Simulation summary

r²SCAN+rVV10 predicts that ordered Mg$_{0.8}$Hg$_{0.2}$S(112) surface [C2/m, No. 12] has a surface energy σ of 0.66 J m-2.
r²SCAN gives Sr2Pt2Cu [Immm] a r2SCAN resistivity of a square wire of width 8 nm at 300 K of 21.1 μΩ-cm.